DFT results

compound; system; method; remark; potential energy referenced to the undisturbed surface and a distant projectile [eV]
β-Si3N4(0001) with 6.0 NH2 and 6.0 NH per nm², after 6.0 exchanges per nm² of NH2 for Cl; one impact of a neutral 50 eV Ar atom, incident along the normal, aimed at a point 0.1 Å from the highest Si atom, on a line that passes 1.00 Å from Cl 1.7 Å above the top and 0.10 Å from Si 0.1 Å below the top, slab at 0 K, at the moment of the greatest force on the projectile; PBEsol on r2SCAN geometries; "not checked against measurements; one trajectory, not a mean"; 15.25
unsupported monolayer h-BN; one impact of a neutral 5 eV F atom, incident along the normal, on a line that passes 0.71 Å from B at the top and 0.73 Å from N at the top, slab at 0 K, at the moment of the greatest force on the projectile; HSE06 on r2SCAN geometries; "not checked against measurements; one trajectory, not a mean"; 2.42
Si(111) surface with every top-layer atom capped by a single Cl; one impact of a neutral 25 eV Ar atom, incident along the normal, aimed at a point 0.1 Å from the highest Si atom, on a line that passes 0.10 Å from Cl 2.1 Å above the top and 0.10 Å from Si at the top, slab at 0 K, at the moment of the greatest force on the projectile; PBEsol on r2SCAN geometries; "not checked against measurements; one trajectory, not a mean"; 12.87
clean Ge(100)-p(2×2) with buckled dimers; one impact of a neutral 25 eV Ar atom, incident along the normal, aimed at a point 0.1 Å from the highest Ge atom, on a line that passes 0.10 Å from Ge at the top and 1.87 Å from Ge 1.6 Å below the top, slab at 0 K, at the moment of the greatest force on the projectile; r2SCAN+rVV10 on r2SCAN geometries; "not checked against measurements; one trajectory, not a mean"; 15.70
(2×1)-reconstructed Si0.5Ge0.5(100) surface with every dimer atom capped by a single H; one impact of a neutral 25 eV Ar atom, incident along the normal, on a line that passes 0.67 Å from H 1.4 Å above the top and 1.18 Å from Ge at the top, slab at 0 K, at the moment of the greatest force on the projectile; RPBE on r2SCAN geometries; "not checked against measurements; one trajectory, not a mean"; 9.88
hydroxylated monoclinic HfO2(-111) with 2.3 terminal OH and 2.3 bridging OH per nm², after 4.6 exchanges per nm² of OH for F; one impact of a neutral 25 eV Ar atom, incident along the normal, aimed at a point 0.1 Å from the highest Hf atom, on a line that passes 1.88 Å from F 0.6 Å above the top and 0.10 Å from Hf 0.4 Å below the top, slab at 0 K, at the moment of the greatest force on the projectile; DFT-r2SCAN; "not checked against measurements; one trajectory, not a mean"; 20.72
GaN(0001) with θ(Cl) = 3/4 ML, 1 ML being one per top Ga; one impact of a neutral 50 eV Ar atom, incident along the normal, on a line that passes 1.65 Å from Cl 1.8 Å above the top and 1.91 Å from Cl 1.8 Å above the top, slab at 0 K, at the moment of the greatest force on the projectile; r2SCAN+rVV10 on r2SCAN geometries; "not checked against measurements; one trajectory, not a mean"; 24.90
bare (0001) face of Ru; one impact of a neutral 25 eV H atom, incident along the normal, on a line that passes 0.77 Å from Ru at the top and 1.30 Å from Ru 2.0 Å below the top, slab at 0 K, at the moment of the greatest force on the projectile; r2SCAN+rVV10 on r2SCAN geometries; "not checked against measurements; one trajectory, not a mean; leaves out the loss to the electrons, which may be larger"; 18.37